First-principles data

When a W-for-Fe substitution (W_Fe) (15-fold site) in Fe₅Si₃ [P6₃/mcm, no. 193] (1 in 20) is calculated with PBEsol, the length of lattice vector a is 6.633 Å, the c is 4.627 Å, the average bond length at the dopant site (15 nearest neighbors) is 2.707 Å and the per-atom volume change ΔV/V0 is 1.115 %.
When a freestanding sheet of thallium oxychloride is calculated with HSE06, the length of lattice vector a is 3.680 Å, the lattice constant b is 4.189 Å and the z_max − z_min of the atomic positions is 5.789 Å.
We ran r2SCAN+D3(BJ) on CuLi₅O₄ [P1̄, no. 2] (remark: doubtful) and found that its directionally averaged hole effective mass (harmonic mean) is 2.315 m0.
We ran r²SCAN on Cr₂Mn₃RbS₈ [C2/m, no. 12] and found that its D(E) averaged from about 0.4 eV below to about 0.4 eV above EF is 0.399 states/eV per atom, its degree of spin polarisation around EF is 31.61 % and its largest atomic spin magnetic moment is 3.631 Bohr magnetons.
When a neutral vacant Mg site (Va_Mg) (14-fold site) in AuMg₄PdPt₂ [R3̄m, no. 166] (32-atom cell) is calculated with r²SCAN, the average outward relaxation of the first-neighbor shell around the defect is -0.035 Å and the maximum host-atom displacement Δr_max is 0.197 Å.
We ran r²SCAN on La2Cu3MnGe4 [C222] and found that its D(E) averaged from about 0.4 eV below to about 0.4 eV above EF is 0.296 states/eV per atom, its degree of spin polarisation around EF is 14.91 % and its largest atomic spin magnetic moment is 3.956 Bohr magnetons.
We ran WC on a (110)-oriented NiPtZn₃ surface [C2/c, no. 15] (8.2 Å film) (remark: doubtful: it includes the strain energy of another functional's geometry) and found that its specific surface energy is 1.54 J/m2.
We ran mBEEF on a (110)-oriented NiScSn surface [F4̄3m, no. 216] (8.6 Å film) and found that its D(E) averaged from about 0.2 eV below to about 0.2 eV above EF is 0.666 states/eV per atom.
When a (010)-oriented AsMgNi₂ surface [Cmcm, no. 63] (9.6 Å film) is calculated with mTASK, the D(E) averaged from about 0.2 eV below to about 0.2 eV above EF is 0.312 states/eV per atom.
We ran PET-OMAD-S (machine-learned potential) on N₃RuTa₂ [P6̄2m, no. 189] and found that its heat of formation is -0.89 eV/atom.
We ran PBEsol+DMFT on a (100)-oriented Co₅IrNi surface [I4mm, no. 107] (3.8 Å film) and found that its maximum PM-phase persistent d-shell moment is 1.465 Bohr magnetons, its largest instantaneous d-shell moment m_inst is 1.832 Bohr magnetons and its ratio of the quasiparticle effective mass to the band mass is 3.293.
When a (010)-oriented Pt₂Se₃TaTe₃ surface [Cm, no. 8] (3.8 Å film) is calculated with PBEsol, the E_vac − EF is 5.19 eV.